{"formula": "BaZn2Al2", "sg": "I4/mmm, no. 139", "xc": "r2SCAN", "Fermi-level DOS projected onto Ba 5d orbitals (per eV per Ba atom)": 0.74, "Fermi-level DOS projected onto Zn 3d orbitals (per eV per Zn atom)": 0.012, "Fermi-level DOS projected onto Al 3p orbitals (per eV per Al atom)": 0.56}
{"formula": "Zr3GeC2", "sg": "P6_3/mmc, no. 194", "xc": "r2SCAN", "Fermi-level DOS projected onto Zr 4d orbitals (per eV per Zr atom)": 0.39, "Fermi-level DOS projected onto Ge 4s orbitals (per eV per Ge atom)": 0.014, "Fermi-level DOS projected onto Ge 4p orbitals (per eV per Ge atom)": 0.22, "Fermi-level DOS projected onto C 2p orbitals (per eV per C atom)": 0.064}
{"formula": "Sr2YPd9", "sg": "R-3m, no. 166", "xc": "r2SCAN", "Fermi-level DOS projected onto Sr 4d orbitals (per eV per Sr atom)": 0.12, "Fermi-level DOS projected onto Y 4d orbitals (per eV per Y atom)": 0.23, "Fermi-level DOS projected onto Pd 4d orbitals (per eV per Pd atom)": 0.58}
{"formula": "Sr2Au4Ga3Sb", "sg": "P-4m2", "xc": "r2SCAN", "Fermi-level DOS projected onto Sr 4d orbitals (per eV per Sr atom)": 0.45, "Fermi-level DOS projected onto Au 5d orbitals (per eV per Au atom)": 0.11, "Fermi-level DOS projected onto Ga 4s orbitals (per eV per Ga atom)": 0.098, "Fermi-level DOS projected onto Ga 4p orbitals (per eV per Ga atom)": 0.56, "Fermi-level DOS projected onto Sb 5s orbitals (per eV per Sb atom)": 0.092, "Fermi-level DOS projected onto Sb 5p orbitals (per eV per Sb atom)": 0.39}
{"formula": "La2Pd4AlSn3", "sg": "P-4m2", "xc": "r2SCAN", "Fermi-level DOS projected onto La 5d orbitals (per eV per La atom)": 0.93, "Fermi-level DOS projected onto La 4f orbitals (per eV per La atom)": 0.088, "Fermi-level DOS projected onto Pd 4d orbitals (per eV per Pd atom)": 0.27, "Fermi-level DOS projected onto Al 3p orbitals (per eV per Al atom)": 0.55, "Fermi-level DOS projected onto Sn 5s orbitals (per eV per Sn atom)": 0.033, "Fermi-level DOS projected onto Sn 5p orbitals (per eV per Sn atom)": 0.54}
{"formula": "Ca4RhZn", "sg": "C2/c, no. 15", "xc": "r2SCAN", "Fermi-level DOS projected onto Ca 3d orbitals (per eV per Ca atom)": 0.45, "Fermi-level DOS projected onto Rh 4d orbitals (per eV per Rh atom)": 0.19, "Fermi-level DOS projected onto Zn 3d orbitals (per eV per Zn atom)": 0.004}
{"formula": "Pd4Pt5Sn4", "sg": "I4/m", "xc": "r2SCAN", "Fermi-level DOS projected onto Pd 4d orbitals (per eV per Pd atom)": 0.31, "Fermi-level DOS projected onto Pt 5d orbitals (per eV per Pt atom)": 0.32, "Fermi-level DOS projected onto Sn 5s orbitals (per eV per Sn atom)": 0.085, "Fermi-level DOS projected onto Sn 5p orbitals (per eV per Sn atom)": 0.32}
{"formula": "Zr2Ta3Ir", "sg": "P63/mmc", "xc": "r2SCAN", "Fermi-level DOS projected onto Zr 4d orbitals (per eV per Zr atom)": 0.50, "Fermi-level DOS projected onto Ta 5d orbitals (per eV per Ta atom)": 0.54, "Fermi-level DOS projected onto Ir 5d orbitals (per eV per Ir atom)": 0.46}
{"formula": "Au5Zn6Ga", "sg": "Cmmm, no. 65", "xc": "r2SCAN", "Fermi-level DOS projected onto Au 5d orbitals (per eV per Au atom)": 0.053, "Fermi-level DOS projected onto Zn 3d orbitals (per eV per Zn atom)": 0.005, "Fermi-level DOS projected onto Ga 4s orbitals (per eV per Ga atom)": 0.073, "Fermi-level DOS projected onto Ga 4p orbitals (per eV per Ga atom)": 0.36}
{"formula": "Ca8RhBi2", "sg": "C2/m", "xc": "r2SCAN", "Fermi-level DOS projected onto Ca 3d orbitals (per eV per Ca atom)": 0.34, "Fermi-level DOS projected onto Rh 4d orbitals (per eV per Rh atom)": 0.15, "Fermi-level DOS projected onto Bi 6s orbitals (per eV per Bi atom)": 0.008, "Fermi-level DOS projected onto Bi 6p orbitals (per eV per Bi atom)": 0.12}
{"formula": "Ba6AsP2", "sg": "C2/m, no. 12", "xc": "r²SCAN+rVV10", "Fermi-level DOS projected onto Ba 5d orbitals (per eV per Ba atom)": 0.073, "Fermi-level DOS projected onto As 4s orbitals (per eV per As atom)": 0.011, "Fermi-level DOS projected onto As 4p orbitals (per eV per As atom)": 0.027, "Fermi-level DOS projected onto P 3p orbitals (per eV per P atom)": 0.024}
{"formula": "Y2CoRuSi2", "sg": "P-4m2, no. 115", "xc": "r2SCAN", "Fermi-level DOS projected onto Y 4d orbitals (per eV per Y atom)": 0.66, "Fermi-level DOS projected onto Co 3d orbitals (per eV per Co atom)": 0.36, "Fermi-level DOS projected onto Ru 4d orbitals (per eV per Ru atom)": 0.28, "Fermi-level DOS projected onto Si 3p orbitals (per eV per Si atom)": 0.18}
{"formula": "La4SbTe3", "sg": "I4/mmm, no. 139", "xc": "r²SCAN+rVV10", "Fermi-level DOS projected onto La 5d orbitals (per eV per La atom)": 0.79, "Fermi-level DOS projected onto La 4f orbitals (per eV per La atom)": 0.18, "Fermi-level DOS projected onto Sb 5s orbitals (per eV per Sb atom)": 0.004, "Fermi-level DOS projected onto Sb 5p orbitals (per eV per Sb atom)": 0.10, "Fermi-level DOS projected onto Te 5s orbitals (per eV per Te atom)": 0.003, "Fermi-level DOS projected onto Te 5p orbitals (per eV per Te atom)": 0.061}
{"formula": "Lu-123 (Ba2LuCu3O7)", "xc": "r2SCAN", "Fermi-level DOS projected onto Ba 5d orbitals (per eV per Ba atom)": 0.015, "Fermi-level DOS projected onto Lu 5d orbitals (per eV per Lu atom)": 0.010, "Fermi-level DOS projected onto Lu 4f orbitals (per eV per Lu atom)": 0.008, "Fermi-level DOS projected onto Cu 3d orbitals (per eV per Cu atom)": 0.32, "Fermi-level DOS projected onto O 2p orbitals (per eV per O atom)": 0.18}
{"formula": "TiNi3Zn2", "sg": "P-3m1", "xc": "r2SCAN", "Fermi-level DOS projected onto Ti 3d orbitals (per eV per Ti atom)": 0.88, "Fermi-level DOS projected onto Ni 3d orbitals (per eV per Ni atom)": 0.51, "Fermi-level DOS projected onto Zn 3d orbitals (per eV per Zn atom)": 0.011}
{"formula": "YIr3Si2", "sg": "P6/mmm, no. 191", "xc": "r2SCAN", "Fermi-level DOS projected onto Y 4d orbitals (per eV per Y atom)": 0.20, "Fermi-level DOS projected onto Ir 5d orbitals (per eV per Ir atom)": 0.30, "Fermi-level DOS projected onto Si 3p orbitals (per eV per Si atom)": 0.20}
{"formula": "HfMo2Ga2", "sg": "P4/mbm, no. 127", "xc": "r2SCAN", "Fermi-level DOS projected onto Hf 5d orbitals (per eV per Hf atom)": 0.36, "Fermi-level DOS projected onto Mo 4d orbitals (per eV per Mo atom)": 0.67, "Fermi-level DOS projected onto Ga 4s orbitals (per eV per Ga atom)": 0.003, "Fermi-level DOS projected onto Ga 4p orbitals (per eV per Ga atom)": 0.036}
{"formula": "Mg6AuAl2", "sg": "P-62m", "xc": "r2SCAN", "Fermi-level DOS projected onto Au 5d orbitals (per eV per Au atom)": 0.038, "Fermi-level DOS projected onto Al 3p orbitals (per eV per Al atom)": 0.71}
{"formula": "PdV3S6", "sg": "P-1", "xc": "r2SCAN", "Fermi-level DOS projected onto Pd 4d orbitals (per eV per Pd atom)": 0.30, "Fermi-level DOS projected onto V 3d orbitals (per eV per V atom)": 0.65, "Fermi-level DOS projected onto S 3p orbitals (per eV per S atom)": 0.16}
{"formula": "NdPd2Si2", "sg": "I4/mmm, no. 139", "xc": "r2SCAN", "Fermi-level DOS projected onto Nd 5d orbitals (per eV per Nd atom)": 0.60, "Fermi-level DOS projected onto Pd 4d orbitals (per eV per Pd atom)": 0.31, "Fermi-level DOS projected onto Si 3p orbitals (per eV per Si atom)": 0.32}
{"formula": "Y3ZnAl2", "sg": "P4/mmm", "xc": "r2SCAN", "Fermi-level DOS projected onto Y 4d orbitals (per eV per Y atom)": 0.68, "Fermi-level DOS projected onto Zn 3d orbitals (per eV per Zn atom)": 0.016, "Fermi-level DOS projected onto Al 3p orbitals (per eV per Al atom)": 0.17}
{"formula": "HfMn4P2", "sg": "P42/mnm", "xc": "r2SCAN", "Fermi-level DOS projected onto Hf 5d orbitals (per eV per Hf atom)": 0.46, "Fermi-level DOS projected onto Mn 3d orbitals (per eV per Mn atom)": 1.01, "Fermi-level DOS projected onto P 3p orbitals (per eV per P atom)": 0.098}
{"formula": "PtGaSi", "sg": "P4/nmm", "xc": "r2SCAN", "Fermi-level DOS projected onto Pt 5d orbitals (per eV per Pt atom)": 0.16, "Fermi-level DOS projected onto Ga 4s orbitals (per eV per Ga atom)": 0.072, "Fermi-level DOS projected onto Ga 4p orbitals (per eV per Ga atom)": 0.31, "Fermi-level DOS projected onto Si 3p orbitals (per eV per Si atom)": 0.28}
{"formula": "CaZrAs2", "sg": "R3m, no. 160", "xc": "r2SCAN", "Fermi-level DOS projected onto Ca 3d orbitals (per eV per Ca atom)": 0.10, "Fermi-level DOS projected onto Zr 4d orbitals (per eV per Zr atom)": 0.24, "Fermi-level DOS projected onto As 4s orbitals (per eV per As atom)": 0.001, "Fermi-level DOS projected onto As 4p orbitals (per eV per As atom)": 0.15}
{"formula": "Li2Ca", "sg": "Fd-3m, no. 227", "xc": "r2SCAN", "Fermi-level DOS projected onto Ca 3d orbitals (per eV per Ca atom)": 0.80}
{"formula": "Zr2Ag", "sg": "I4/mmm, no. 139", "xc": "r2SCAN", "Fermi-level DOS projected onto Zr 4d orbitals (per eV per Zr atom)": 0.53, "Fermi-level DOS projected onto Ag 4d orbitals (per eV per Ag atom)": 0.036}
{"formula": "Ca2In3Sn3", "sg": "Pmmm, no. 47", "xc": "r2SCAN", "Fermi-level DOS projected onto Ca 3d orbitals (per eV per Ca atom)": 0.35, "Fermi-level DOS projected onto In 5s orbitals (per eV per In atom)": 0.12, "Fermi-level DOS projected onto In 5p orbitals (per eV per In atom)": 0.34, "Fermi-level DOS projected onto Sn 5s orbitals (per eV per Sn atom)": 0.084, "Fermi-level DOS projected onto Sn 5p orbitals (per eV per Sn atom)": 0.45}
{"formula": "YCoRh2B", "sg": "P4/mmm", "xc": "r2SCAN", "Fermi-level DOS projected onto Y 4d orbitals (per eV per Y atom)": 0.051, "Fermi-level DOS projected onto Co 3d orbitals (per eV per Co atom)": 0.63, "Fermi-level DOS projected onto Rh 4d orbitals (per eV per Rh atom)": 0.36, "Fermi-level DOS projected onto B 2p orbitals (per eV per B atom)": 0.051}
{"formula": "CoNb2Se6", "sg": "C2/m, no. 12", "xc": "r²SCAN+rVV10", "Fermi-level DOS projected onto Co 3d orbitals (per eV per Co atom)": 0.29, "Fermi-level DOS projected onto Nb 4d orbitals (per eV per Nb atom)": 0.16, "Fermi-level DOS projected onto Se 4p orbitals (per eV per Se atom)": 0.078}
{"formula": "Sc3Cu2Ga4", "sg": "C2/m, no. 12", "xc": "r2SCAN", "Fermi-level DOS projected onto Sc 3d orbitals (per eV per Sc atom)": 0.87, "Fermi-level DOS projected onto Cu 3d orbitals (per eV per Cu atom)": 0.12, "Fermi-level DOS projected onto Ga 4s orbitals (per eV per Ga atom)": 0.021, "Fermi-level DOS projected onto Ga 4p orbitals (per eV per Ga atom)": 0.22}
{"formula": "La2Au3In", "sg": "Fmmm", "xc": "r2SCAN", "Fermi-level DOS projected onto La 5d orbitals (per eV per La atom)": 0.94, "Fermi-level DOS projected onto La 4f orbitals (per eV per La atom)": 0.14, "Fermi-level DOS projected onto Au 5d orbitals (per eV per Au atom)": 0.065, "Fermi-level DOS projected onto In 5s orbitals (per eV per In atom)": 0.041, "Fermi-level DOS projected onto In 5p orbitals (per eV per In atom)": 0.81}
{"formula": "Sc5HfGa6", "sg": "Immm", "xc": "r2SCAN", "Fermi-level DOS projected onto Sc 3d orbitals (per eV per Sc atom)": 0.57, "Fermi-level DOS projected onto Hf 5d orbitals (per eV per Hf atom)": 0.77, "Fermi-level DOS projected onto Ga 4s orbitals (per eV per Ga atom)": 0.057, "Fermi-level DOS projected onto Ga 4p orbitals (per eV per Ga atom)": 0.14}